First-principles data

N at the coincidence interface of Rh(111) with N-terminated wurtzite AlN(000-1), one solute atom per 0.75 nm², matched at 4:3 surface cells, rotated by 30°, AlN strained by -0.1% and -0.1%
functional: r²SCAN
remark: not checked against measurements; an idealized interface, with no sites tried inside the AlN; includes a transfer of charge that parted faces wouldn't have
energy to move a solute from an interstitial site in bulk Rh to the AlN fracture surface (negative if bound): -1.62 eV

O segregant at the N-terminated Rh(111)/WC-type TaN(0001) coincidence interface, one solute atom per 1.00 nm², matched at 16:13 surface cells, rotated by 13.9°, TaN strained by 1.5% and 1.5%
functional: r²SCAN
remark: not checked against measurements; an idealized interface, with no sites tried inside the TaN; the fracture surfaces are metastable; the host has moments that may be an artifact
free-surface segregation energy from an interstitial site in bulk Rh (negative if bound), solute on the Rh fracture surface: -3.24 eV

C solute at the Rh(111)∥bcc-Ta(110) CSL interface, one solute atom per 0.75 nm², matched at 6:5 surface cells, rotated by 19.5°, Ta strained by -0.4% and -2.4%
functional: r²SCAN
remark: not checked against measurements; an idealized interface, with no sites tried inside the Ta; the host has moments that may be an artifact; the conductor would break within itself first
free-surface segregation energy from an interstitial site in bulk Rh (negative if bound), solute on the Rh fracture surface: -0.74 eV

N at the Rh(111)‖3C-SiC(111) coincidence interface, SiC being Si-terminated, one solute atom per 0.75 nm², matched at 4:3 surface cells, rotated by 30°, SiC strained by 0.7% and 0.7%
functional: r²SCAN
remark: not checked against measurements; an idealized interface, with no sites tried inside the SiC; the conductor would break within itself first
free-surface segregation energy from an interstitial site in bulk Rh (negative if bound), solute on the Rh fracture surface: -2.22 eV

O at the Rh(111)/TiN(111) coincidence interface with Ti-terminated TiN, one solute atom per 1.00 nm², matched at 16:13 surface cells, rotated by 13.9°, TiN strained by -0.4% and -0.4%
functional: r²SCAN
remark: not checked against measurements; an idealized interface, with no sites tried inside the TiN; the conductor would break within itself first
free-surface segregation energy from an interstitial site in bulk Rh (negative if bound), solute on the Rh fracture surface: -3.22 eV

B at the Σ3 (111)[1-10] symmetric tilt grain boundary in fcc Rh, one solute atom per 0.75 nm²
functional: r²SCAN
remark: not checked against measurements; the host has moments that may be an artifact
energy change on moving the solute from an interstitial site in bulk Rh to its most stable site on either fracture surface: -0.32 eV